When Pd$_2$YP$_2$ [I4/mmm] is calculated with r²SCAN+rVV10, the formation energy is -1.03 eV per atom.

When Lu$_2$BaSe$_4$ [Pnma] is calculated with r²SCAN+rVV10, the formation energy is -2.25 eV per atom.